{"formula": "RbSO4F", "sg": "P-1, #2", "case": "point defect Cl_{O} (site 4 of 4), 1 in 16", "xc": "PBEsol", "calculated largest spacing between adjacent energy levels near the Fermi level [eV]": 1.668, "calculated electronic gap between occupied and empty levels [eV]": 1.055}
{"formula": "Cd8Se3Te5", "sg": "Cm, #8", "case": "point defect Bi_{Te} (site 2 of 3), 1 in 10", "xc": "HSE06", "calculated largest spacing between adjacent energy levels near the Fermi level [eV]": 0.651, "calculated electronic gap between occupied and empty levels [eV]": 0.000}
{"formula": "In3Ga2P4As", "sg": "I-4m2, #119", "xc": "r2SCAN", "calculated largest spacing between adjacent energy levels near the Fermi level [eV]": 1.016, "calculated electronic gap between occupied and empty levels [eV]": 1.016}
{"formula": "HgGeF6", "sg": "R-3, #148", "case": "point defect In_{Hg}, 1 in 4", "xc": "optB88-vdW", "calculated largest spacing between adjacent energy levels near the Fermi level [eV]": 2.525, "calculated electronic gap between occupied and empty levels [eV]": 0.000}